First-principles data

r2SCAN+D3(BJ) predicts that trigonal WNb2S2Se4 [P3m1, no. 156] has a volume per atom of 21.2 Å³/atom.

MACE-MPA-0+D3(BJ) (machine-learned potential) predicts that orthorhombic SiH3Br [Cmc2_1, no. 36] has a ΔH_f of -0.37 eV/atom.

DFT (PBEsol) gives orthorhombic Cr-Ni-Al compound CrNi3Al2 [Cmmm, no. 65] (parallel spins) a unit-cell edge length a of 4.058 Å, a b lattice parameter of 12.19 Å, a unit cell dimension c of 2.843 Å, a ρ of 6.662 g/cm^3 and a nearest-neighbor distance averaged over all atoms of 2.465 Å.

r2SCAN+D3(BJ) predicts that monoclinic hafnium selenide HfSe3 [P2_1/m, no. 11] (-3% equibiaxial strain in (001), other strain components zero) has a nearest-neighbor distance averaged over all atoms of 2.525 Å, a shortest center-to-vertex distance in the Hf coordination polyhedron of 2.687 Å and a first-shell Hf bond distance (max.) of 2.801 Å.

r2SCAN meta-GGA predicts that orthorhombic ordered Ga0.125Al0.875As [Pmm2, no. 25] has a volume per atom of 22.9 Å³/atom.

DFT-LDA gives PbAg2AlSe4 [I222] a mean density of states in a window of roughly ±0.2 eV centred on E_F of 0.294 states/eV per atom.

HSE06+D3(BJ) gives triclinic C10H6Cl2N2S2 [P-1, no. 2] (external pressure of 1 GPa) a calculated E_g^dir of 3.202 eV and a reciprocal of the direction-averaged inverse hole effective mass of 4.230 mₑ.

DFT (PBEsol) predicts that cubic strontium uranium magnesium oxide Sr2UMgO6 [Fm-3m, no. 225] has a calculated energy gap of 2.20 eV.

vdW-DF-C09 predicts that monoclinic barium antimonide BaSb3 [P2_1/c, no. 14] has a calculated energy gap of 0.24 eV.

PET-OMAD-S (machine-learned potential) predicts that triclinic CdAg2SiSeTe3 [P1, no. 1] (42% unlike-species pairs, P1 ordering) has a ΔH_f of -0.15 eV/atom.

GAM gives Sr2CuF8 [C2/m] a largest local spin magnetic moment μ_spin of 0.496 μB.

PET-OMat-S (machine-learned potential) predicts that tetragonal Ce-Pt-Zn-Sn compound Ce2Pt4ZnSn3 [P-4m2, no. 115] (-2.25% (110) biaxial strain) has a strain energy E_s of 0.410 meV/atom and an average in-plane stress (tensile positive) of -0.212 GPa.

DFT-LDA gives tetragonal Ti-V-Cu compound TiV2Cu [P4mm, no. 99] (cell parameters taken from TiNb2Cu) a mean density of states in a window of roughly ±0.2 eV centred on E_F of 1.427 states/eV per atom and a mean Fermi speed of 2.013 10⁵ m/s.

HSEsol predicts that tetragonal Cr-Pd-Ag compound CrPd2Ag [P4/mmm, no. 123] (external pressure of 16 GPa) has a magnetic moment of 0.94 μB per atom.

DFT (PBEsol) gives hexagonal niobium tin arsenide Nb6Sn2As [P-62m, no. 189] a ΔH_f of -0.29 eV/atom.

DFT (PBEsol) gives rhombohedral KHCl2 [R-3m, no. 166] (cell parameters taken from KHBr2) a bulk elastic modulus of 4 GPa.

DFT (PBEsol) gives AuAgPd2In2 [P3m1] (+3% biaxial strain in the (0001) plane, other dimensions held) a mean density of states in a window of roughly ±0.2 eV centred on E_F of 0.399 states/eV per atom and an average in-plane stress (tensile positive) of 8.281 GPa.

DFT (PBEsol) predicts that a sheet of SnInBiTe4 (+1% uniaxial strain along a shortest lattice vector) has a nearest-neighbor distance averaged over all atoms of 3.000 Å, a z_max − z_min of the atomic positions of 10.80 Å, a shortest center-to-vertex distance in the Bi coordination polyhedron of 3.015 Å, a first-shell Bi bond distance (max.) of 3.243 Å and an in-plane transverse strain of -0.391 %.

MACE-MPA-0 (machine-learned potential) gives tetragonal lanthanum manganese titanium germanide LaMnTiGe2 [I-4m2, no. 119] a volume per atom of 19.8 Å³/atom.

PET-OMat-S (machine-learned potential) gives tetragonal ordered CdS0.2Se0.8 [I4/m, no. 87] a volume per atom of 23.2 Å³/atom.

HSE06 hybrid DFT predicts that hexagonal ordered GaSb0.25As0.75 [P6_3mc, no. 186] has a calculated E_g^dir of 0.914 eV. When GaSb0.25As0.75 (alloy, F-43m) is measured, the band gap is 1.08 eV (film, 300 K, photoemission).

DFT (PBEsol) predicts that monoclinic niobium arsenide NbAs2 [C2/m, no. 12] (starting from the C2/m structure) has a Hill shear modulus of 97.74 GPa, an E_VRH of 237.7 GPa, a Poisson's ratio from the Hill-averaged bulk and shear moduli of 0.216, an isotropic aggregate V_P of 5.961 km s⁻¹, a polycrystalline transverse sound velocity of 3.588 km s⁻¹ and a Debye temperature derived from elastic moduli of 453.3 K.

PET-OMAD-S (machine-learned potential) gives Sr8CuN4 [R-3m] (remark: without LO-TO splitting) an ω_max(Γ) of 387 cm⁻¹.

MS-B86bl predicts that trigonal Ti-Mo-Al compound Ti3MoAl2 [P-3m1, no. 164] has a volume per atom of 16.1 Å³/atom.